Calculated properties

| crystal | symmetry | case | theory | energy relative to the unstrained cell [meV/atom] | mean in-plane stress, positive in tension [GPa] |
|---|---|---|---|---|---|
| YSc2InN4 (yttrium scandium indium nitride) | P4/mmm, #123 | (001) in-plane biaxial strain of +2%, no out-of-plane cell relaxation | LDA | 13.44 | 8.646 |
| Sc4PdNi2Cu | R-3m | +0.5% biaxial strain in the (10-10) plane | MACE-MPA-0 (machine-learned potential) | 0.410 | 0.771 |